Calculated properties

DFT-r2SCAN run on beta-Ga₂O₃ (space group #12), N–S complex (N_O–S_O), charge +3, on the O site with 3 Ga at 1.84 to 1.94 Å (remark: such values missed their lab check, which had only other elements) finished: initial-state Ga 2p binding-energy shift from the perfect crystal (one atom 2.5 Å from the defect's centre, the lower in value of 2 sorts there) = 1.15 eV, initial-state Ga 2p binding-energy shift from the perfect crystal (one atom 2.5 Å from the defect's centre, the higher in value of 2 sorts there) = 1.61 eV, initial-state Ga 2p binding-energy shift from the perfect crystal (one atom 2.6 Å from the defect's centre) = 1.96 eV, initial-state Ga 2p binding-energy shift from the perfect crystal (one atom 2.8 Å from the defect's centre) = 1.05 eV, initial-state Ga 2p binding-energy shift from the perfect crystal (one atom 3.2 Å from the defect's centre) = 1.31 eV, initial-state Ga 2p binding-energy shift from the perfect crystal (one atom 3.4 Å from the defect's centre) = 1.13 eV
DFT-r2SCAN run on zinc-blende GaAs, Sn–vacancy complex (Sn_Ga–Vac_As), charge 0 (remark: such values missed their lab check, which had only other elements; one k-point can split like atoms by about 0.3 eV) finished: initial-state Ga 2p binding-energy shift from the perfect crystal (mean over 2 atoms 2.7 Å from the defect's centre) = 0.31 eV, initial-state Ga 2p binding-energy shift from the perfect crystal (one atom 3.2 Å from the defect's centre) = 0.70 eV, initial-state Ga 2p binding-energy shift from the perfect crystal (mean over 2 atoms 4.2 Å from the defect's centre) = -0.05 eV, initial-state Ga 2p binding-energy shift from the perfect crystal (mean over 2 atoms 4.3 Å from the defect's centre) = 0.00 eV, initial-state Ga 2p binding-energy shift from the perfect crystal (one atom 5.1 Å from the defect's centre) = -0.20 eV, initial-state Ga 2p binding-energy shift from the perfect crystal (one atom 5.7 Å from the defect's centre) = -0.17 eV